DFT results

* pyrochlore KOs<sub>2</sub>O<sub>6</sub>: rVV10 net moment 0.0 μB per atom
* C15 LuRh<sub>2</sub> (Fd-3m): LAK net moment 0.0 μB per atom